Formula; System; Method; Remark; Result
the aqueous cleavage of the B-N bond of B(OH)2-NHSiH3 (a cluster model of SiBN) by HF2⁻; 3 further explicit waters, etchant at 1 mol/L, associative path; PBE0-D3(BJ)/SMD//B3LYP-D4; "this method missed its lab check; the change with temperature is unreliable"; lg(k/s⁻¹) per bond from Eyring theory at 80 °C and c(etchant) = 1 mol/L 0.8
rupture of the Si–N linkage upon HF₂⁻ attack on Si(NH₂)₂F–NHSiH₃ (a molecular model of silicon nitride) in aqueous media; 3 further explicit waters, etchant at 1 mol/L, associative path; r²SCAN-D4/SMD//B3LYP-D4; "this method missed its lab check; the change with temperature is unreliable; probably overstates the barrier, as another protonated group would leave first; another path, with a much lower barrier, may be taken instead; ωB97M-V's Si-N barriers are far below those from measured etch rates"; lg(k/s⁻¹) per bond from Eyring theory at 80 °C and c(etchant) = 1 mol/L 4.9
the aqueous cleavage of the Si-O bond of Si(CH3)3-OSi(OH)3 (a cluster model of a silylated oxide or low-k film) by acid hydrolysis with H3O⁺; 3 further explicit waters, etchant at 1 mol/L, direct path with no adduct; DLPNO-CCSD(T)/CBS//B3LYP-D4 plus ωB97M-V/SMD solvation; "this method missed its lab check; the change with temperature is unreliable; probably too high, as the hydronium must stay beside the bond"; "lg(k/s⁻¹) per bond from Eyring theory at 80 °C and c(etchant) = 1 mol/L -3.6; lg(k/s⁻¹) per bond from Eyring theory at 160 °C and c(etchant) = 1 mol/L -2.2"
the aqueous cleavage of the Si-Si bond of Si(OH)-Si at a corner of a ten-atom cage cut from silicon and capped with H, as on a (111) face (a cluster model of silicon) by HF2⁻; 3 further explicit waters, etchant at 1 mol/L, associative path; LC-ωPBE-D3(BJ)/SMD//B3LYP-D4; "this method missed its lab check; the change with temperature is unreliable"; lg(k/s⁻¹) per bond from Eyring theory at 80 °C and c(etchant) = 1 mol/L -2.4
aqueous cleavage of the Si-O bond of Si(OH)2-O in the ring Si(OH)2O(Si(OH)2O)3 (a cluster model of SiO2) by HF with H3O⁺; 3 further explicit waters, etchant at 1 mol/L, its parts already together, associative path; r²SCAN-D4/SMD//B3LYP-D4; "this method missed its lab check; the change with temperature is unreliable"; log10 of the Eyring rate constant per bond (s⁻¹) at 80 °C and 1 M preassociated etchant 5.2
aqueous cleavage of the Si-Si bond of Si(OSiH3)(SiH3)(OH)-SiH3 (a cluster model of silicon with oxygen) by water; 3 further explicit waters, in pure water, associative path; ωB97M-V/C-PCM//B3LYP-D4; "this method missed its lab check; the change with temperature is unreliable"; "common logarithm of the transition-state theory (TST) rate per bond per second in pure water at 80 °C -3.0; common logarithm of the transition-state theory (TST) rate per bond per second in pure water at 160 °C -1.7"
hydrolysis of the Si–N bond in the SiBN cluster model Si(NH₂)₃-NHBH₂ by H2O in aqueous solution; 3 further explicit waters, in pure water, associative path; DLPNO-CCSD(T)/CBS//B3LYP-D4 plus ωB97M-V/SMD solvation; "this method missed its lab check; the change with temperature is unreliable; probably overstates the barrier, as another protonated group would leave first; ωB97M-V's Si-N barriers are far below those from measured etch rates"; "common logarithm of the transition-state theory (TST) rate per bond per second in pure water at 80 °C -2.8; common logarithm of the transition-state theory (TST) rate per bond per second in pure water at 160 °C -0.2"
the aqueous cleavage of the Si-N bond of Si(OSi(OH)3)(OH)2-NHSiH3 (a cluster model of nitride with silica on it) by water (helped by H3PO4); 3 further explicit waters, etchant at 1 mol/L, associative path; r²SCAN-D4/SMD//B3LYP-D4; "this method missed its lab check; the change with temperature is unreliable; ωB97M-V's Si-N barriers are far below those from measured etch rates"; "lg(k/s⁻¹) per bond from Eyring theory at 80 °C and c(etchant) = 1 mol/L 6.3; lg(k/s⁻¹) per bond from Eyring theory at 160 °C and c(etchant) = 1 mol/L 5.3"
aqueous cleavage of the Si-N bond of SiH2(NH2)-NHSiH3 (a cluster model of hydrogen-rich nitride or polysilazane) by F⁻; 3 further explicit waters, etchant at 1 mol/L, associative path; r²SCAN-D4/SMD//B3LYP-D4; "this method missed its lab check; the change with temperature is unreliable; ωB97M-V's Si-N barriers are far below those from measured etch rates"; lg(k/s⁻¹) per bond from Eyring theory at 80 °C and c(etchant) = 1 mol/L 2.4
Zr–O bond cleavage in Zr(OH)₂F-OZr(OH)₃ (a cluster model of ZrO₂) by HF in aqueous solution; 3 further explicit waters, etchant at 1 mol/L, a path on which the metal first binds the new group; PBE0-D3(BJ)/SMD//B3LYP-D4; "this method missed its lab check; the change with temperature is unreliable; another path, with a much lower barrier, may be taken instead; the metal has fewer neighbors than in many solids, so may react far more easily than its film; the metal may hold too few waters; ωB97M-V's barriers on metals are below measured ones; forms with a further bridge, which can be much lower, were left out"; lg(k/s⁻¹) per bond from Eyring theory at 80 °C and c(etchant) = 1 mol/L 7.5
Si(OH)₂F-H + HO₂⁻ reaction (Si–H oxidation in water); 3 further explicit waters, etchant at 1 mol/L, multistep oxidation; r²SCAN-D4/SMD//B3LYP-D4; "this method missed its lab check; the change with temperature is unreliable"; lg(k/s⁻¹) per bond from Eyring theory at 80 °C and c(etchant) = 1 mol/L 8.0
aqueous Ge(SiH₃)F₂-SiH₃ + OH⁻ reaction (Ge–Si cleavage, SiGe cluster model); 3 further explicit waters, etchant at 1 mol/L, associative path; LC-ωPBE-D3(BJ)/SMD//B3LYP-D4; "this method missed its lab check; the change with temperature is unreliable; ωB97M-V's barriers for Ge and SiGe are far above those from measured etch rates"; lg(k/s⁻¹) per bond from Eyring theory at 80 °C and c(etchant) = 1 mol/L -5.5
Zn-O bond cleavage in Zn(OH)(H₂O)₂-OIn(OH)₂(H₂O) (a cluster model for In, Ga, Zn or Sn oxides such as IGZO or ITO) by HF₂⁻ in aqueous solution; 3 further explicit waters, etchant at 1 mol/L, a path on which the metal first binds the new group; LC-ωPBE-D3(BJ)/SMD//B3LYP-D4; "this method missed its lab check; the change with temperature is unreliable; the metal has fewer neighbors than in many solids, so may react far more easily than its film; the metal may hold too few waters; ωB97M-V's barriers on metals are below measured ones; forms with a further bridge, which can be much lower, were left out"; lg(k/s⁻¹) per bond from Eyring theory at 80 °C and c(etchant) = 1 mol/L 7.2
Si(NH₂)F₂-N(SiH₃)₂ + HF reaction in water (Si–N bond breaking, silicon nitride cluster model); 3 further explicit waters, etchant at 1 mol/L, associative path; PBE0-D3(BJ)/SMD//B3LYP-D4; "this method missed its lab check; the change with temperature is unreliable; ωB97M-V's Si-N barriers are far below those from measured etch rates"; lg(k/s⁻¹) per bond from Eyring theory at 80 °C and c(etchant) = 1 mol/L 5.4
Si–Si oxidation reaction between the ClO⁻ anion and the Si(SiH₃)₂(OH)–SiH₃ molecular cluster model of silicon in water; 3 further explicit waters, etchant at 1 mol/L, multistep oxidation; LC-ωPBE-D3(BJ)/SMD//B3LYP-D4; "this method missed its lab check; the change with temperature is unreliable"; lg(k/s⁻¹) per bond from Eyring theory at 80 °C and c(etchant) = 1 mol/L 1.4
rupture of the Si–N linkage upon OH⁻ attack on Si(NHSiH₃)₂F–NHSiH₃ (a molecular model of silicon nitride) in aqueous media; 3 further explicit waters, etchant at 1 mol/L, associative path; LC-ωPBE-D3(BJ)/SMD//B3LYP-D4; "this method missed its lab check; the change with temperature is unreliable; ωB97M-V's Si-N barriers are far below those from measured etch rates"; lg(k/s⁻¹) per bond from Eyring theory at 80 °C and c(etchant) = 1 mol/L 2.4
reaction in which HF cleaves the Ti–N bond of Ti(OH)₃-NH₂, a model fragment of an oxidised titanium nitride surface, in an aqueous medium; 3 further explicit waters, etchant at 1 mol/L, a path on which the metal first binds the new group; r²SCAN-D4/SMD//B3LYP-D4; "this method missed its lab check; the change with temperature is unreliable; the metal has fewer neighbors than in many solids, so may react far more easily than its film; the metal may hold too few waters; ωB97M-V's barriers on metals are below measured ones"; lg(k/s⁻¹) per bond from Eyring theory at 80 °C and c(etchant) = 1 mol/L 8.8
aqueous cleavage of the Hf-O bond of Hf(OH)3-OY(OH)2(H2O) (a cluster model of doped or mixed HfO2) by water; 3 further explicit waters, in pure water, hydrolysis; LC-ωPBE-D3(BJ)/SMD//B3LYP-D4; "this method missed its lab check; the change with temperature is unreliable; the metal has fewer neighbors than in many solids, so may react far more easily than its film; the metal may hold too few waters; ωB97M-V's barriers on metals are below measured ones; forms with a further bridge, which can be much lower, were left out"; "common logarithm of the transition-state theory (TST) rate per bond per second in pure water at 80 °C 3.6; common logarithm of the transition-state theory (TST) rate per bond per second in pure water at 160 °C 5.1"
aqueous-phase Ge-O bond-breaking reaction between the HF₂⁻ anion and GeH₃-OH; 3 further explicit waters, etchant at 1 mol/L, associative path; DLPNO-CCSD(T)/CBS//B3LYP-D4 plus ωB97M-V/SMD solvation; "this method missed its lab check; the change with temperature is unreliable; rough, as its top isn't a saddle"; lg(k/s⁻¹) per bond from Eyring theory at 80 °C and c(etchant) = 1 mol/L 3.2
HO₂⁻-mediated Ge–Ge bond oxidation of the Ge model cluster Ge(GeH₃)₂(OH)–GeH₃ in water; 3 further explicit waters, etchant at 1 mol/L, one-step oxidation; LC-ωPBE-D3(BJ)/SMD//B3LYP-D4; "this method missed its lab check; the change with temperature is unreliable; ωB97M-V's barriers for Ge and SiGe are far above those from measured etch rates"; lg(k/s⁻¹) per bond from Eyring theory at 80 °C and c(etchant) = 1 mol/L -4.3
H₃PO₄-assisted hydrolysis of the Si–N bond in the SiCN cluster model Si(NH₂)₃-NHSi(CH₃)₃ in aqueous solution; 3 further explicit waters, etchant at 1 mol/L, associative path; LC-ωPBE-D3(BJ)/SMD//B3LYP-D4; "this method missed its lab check; the change with temperature is unreliable; the vibrations don't confirm a saddle; probably overstates the barrier, as another protonated group would leave first; ωB97M-V's Si-N barriers are far below those from measured etch rates"; "lg(k/s⁻¹) per bond from Eyring theory at 80 °C and c(etchant) = 1 mol/L -0.9; lg(k/s⁻¹) per bond from Eyring theory at 160 °C and c(etchant) = 1 mol/L 1.8"
the aqueous cleavage of the Si-N bond of Si(NH2)3-NH2 (a cluster model of silicon nitride) by HF2⁻; 3 further explicit waters, etchant at 1 mol/L, associative path; PBE0-D3(BJ)/SMD//B3LYP-D4; "this method missed its lab check; the change with temperature is unreliable; ωB97M-V's Si-N barriers are far below those from measured etch rates"; lg(k/s⁻¹) per bond from Eyring theory at 80 °C and c(etchant) = 1 mol/L 6.1
the aqueous cleavage of the Ge-Si bond of Ge(OSiH3)3-SiH3 (a cluster model of SiGe under its native oxide) by F⁻; 3 further explicit waters, etchant at 1 mol/L, associative path; LC-ωPBE-D3(BJ)/SMD//B3LYP-D4; "this method missed its lab check; the change with temperature is unreliable; B3LYP-D4 and ωB97M-V disagree, so the saddle may be misplaced; ωB97M-V's barriers for Ge and SiGe are far above those from measured etch rates"; lg(k/s⁻¹) per bond from Eyring theory at 80 °C and c(etchant) = 1 mol/L -15.8
acid-hydrolytic rupture of the Si–N linkage of Si(NH₂)₂F-NHSiH₃ (a molecular model of silicon nitride) by H₃O⁺ in aqueous media; 6 further explicit waters, etchant at 1 mol/L, associative path; r²SCAN-D4/SMD//B3LYP-D4; "this method missed its lab check; the change with temperature is unreliable; probably overstates the barrier, as another protonated group would leave first; ωB97M-V's Si-N barriers are far below those from measured etch rates"; "lg(k/s⁻¹) per bond from Eyring theory at 80 °C and c(etchant) = 1 mol/L 9.1; lg(k/s⁻¹) per bond from Eyring theory at 160 °C and c(etchant) = 1 mol/L 8.4"
the aqueous oxidation of the Ge-Si bond of GeH2(SiH3)-SiH3 (a cluster model of SiGe) by H2O2 with H3O⁺; 3 further explicit waters, etchant at 1 mol/L, its parts already together, one-step oxidation; LC-ωPBE-D3(BJ)/SMD//B3LYP-D4; "this method missed its lab check; the change with temperature is unreliable; ωB97M-V's barriers for Ge and SiGe are far above those from measured etch rates"; log10 of the Eyring rate constant per bond (s⁻¹) at 80 °C and 1 M preassociated etchant -13.1
aqueous Y(OH)₂(H₂O)-OY(OH)₂(H₂O) + H₂O₂ reaction (Y–O cleaved, etchant O–O bond preserved, Y₂O₃ cluster model); 3 further explicit waters, etchant at 1 mol/L, a path on which the metal first binds the new group; ωB97M-V/C-PCM//B3LYP-D4; "this method missed its lab check; the change with temperature is unreliable; the metal has fewer neighbors than in many solids, so may react far more easily than its film; the metal may hold too few waters; ωB97M-V's barriers on metals are below measured ones; forms with a further bridge, which can be much lower, were left out"; lg(k/s⁻¹) per bond from Eyring theory at 80 °C and c(etchant) = 1 mol/L 2.8
Ga–N bond cleavage in Ga(OH)₂(H₂O)-NHGa(OH)₂(H₂O) (a cluster model of GaN) by HF in aqueous solution; 3 further explicit waters, etchant at 1 mol/L, a path on which the metal first binds the new group; PBE0-D3(BJ)/SMD//B3LYP-D4; "this method missed its lab check; the change with temperature is unreliable; the metal has fewer neighbors than in many solids, so may react far more easily than its film; the metal may hold too few waters; ωB97M-V's barriers on metals are below measured ones; forms with a further bridge, which can be much lower, were left out"; lg(k/s⁻¹) per bond from Eyring theory at 80 °C and c(etchant) = 1 mol/L 6.1
Si–Si oxidation reaction between the HO₂⁻ anion and the Si(SiH₃)₂F–SiH₃ molecular cluster model of silicon in water; 3 further explicit waters, etchant at 1 mol/L, multistep oxidation; PBE0-D3(BJ)/SMD//B3LYP-D4; "this method missed its lab check; the change with temperature is unreliable; rough, as its top isn't a saddle"; lg(k/s⁻¹) per bond from Eyring theory at 80 °C and c(etchant) = 1 mol/L 7.0
combined attack of HF and H₃O⁺ on a Si(OH)₃-OSi(OH)₃ cluster representing SiO₂ with Si–O bond rupture in aqueous medium; 3 further explicit waters, etchant at 1 mol/L, its parts already together, associative path; DLPNO-CCSD(T)/CBS//B3LYP-D4 plus ωB97M-V/SMD solvation; "this method missed its lab check; the change with temperature is unreliable"; log10 of the Eyring rate constant per bond (s⁻¹) at 80 °C and 1 M preassociated etchant 1.2
Si–O bond cleavage in Si(OH)₃-OSiH₃ (a cluster model of SiO₂) by H₃PO₄ in aqueous solution; 3 further explicit waters, etchant at 1 mol/L, associative path; DLPNO-CCSD(T)/CBS//B3LYP-D4 plus ωB97M-V/SMD solvation; "this method missed its lab check; the change with temperature is unreliable"; "lg(k/s⁻¹) per bond from Eyring theory at 80 °C and c(etchant) = 1 mol/L -0.4; lg(k/s⁻¹) per bond from Eyring theory at 160 °C and c(etchant) = 1 mol/L -0.1"
Si–O bond-breaking step in the wet etching of SiO₂ (modeled by the Si(OH)₂F-OSi(OH)₃ cluster) by aqueous HF with acetic acid; 3 further explicit waters, etchant at 1 mol/L, its parts already together, associative path; r²SCAN-D4/SMD//B3LYP-D4; "this method missed its lab check; the change with temperature is unreliable"; log10 of the Eyring rate constant per bond (s⁻¹) at 80 °C and 1 M preassociated etchant 6.4
the aqueous cleavage of the Si-N bond of Si(NH2)3-NH2 (a cluster model of silicon nitride) by H2O2 (keeping its O-O bond); 3 further explicit waters, etchant at 1 mol/L, associative path; ωB97M-V/C-PCM//B3LYP-D4; "this method missed its lab check; the change with temperature is unreliable; ωB97M-V's Si-N barriers are far below those from measured etch rates"; lg(k/s⁻¹) per bond from Eyring theory at 80 °C and c(etchant) = 1 mol/L 2.9